With r2SCAN, we obtain for monoclinic CoPtAl2 (P2_1, no. 4) a mean Pt–neighbor distance (7 nearest neighbors) of 2.567 Å and a mean Co–neighbor distance (7 nearest neighbors) of 2.534 Å.